Computed values

Our DFT code (r2SCAN) run on (001) surface of As-containing Si at +3.8% strain and a relative Ga chemical potential of −0.9 eV finished: surface energy per unit area = 1.40 J m-2, clearing potential Δμ_clear = -0.474 eV, distance to the nearest boundary in the phase diagram = 0.43 eV, segregation energy ΔE_seg = -1.44 eV
r2SCAN+rVV10 run on Hf2Sb in I4/mmm finished: total magnetic moment per atom = 0.1 Bohr magnetons per atom
r2SCAN+rVV10 run on Mg1 Si2 Yb2 in P4/mbm, (211) face finished: surface energy per unit area = 1.3 J m-2
r²SCAN run on K1 Na3 P4 Th2 in P-3m1 finished: ρ = 4.33 g/cm^3, decomposition energy ΔEd (compound minus competing phases) = 30 meV atom⁻¹, atomisation energy per atom = 3.95 eV/atom
Our DFT code (PBE-D4) run on SiO2 with the STF topology at 360 K and 8 bar, Cl2/N2 mixture with 5% Cl2, desorption pressure 0.02 bar finished: uptake difference q_ads − q_des = 0.983 mmol/g
r²SCAN run on Ir4 Re1 Rh6 in C2/m finished: ρ = 17.00 g/cm^3, decomposition energy ΔEd (compound minus competing phases) = -5 meV atom⁻¹, atomisation energy per atom = 6.33 eV/atom, D(EF) = 0.91 per eV per atom
r²SCAN run on Be1 Nd1 Si1 in P6_3/mmc, (10-11) face finished: surface energy per unit area = 1.5 J m-2
VASP (r2SCAN) run on InP containing 1×10¹³ Hg atoms/cm³ and strained by +0.45% (remark: the next with an even envelope) finished: splitting ΔE to the next level = 21.4 meV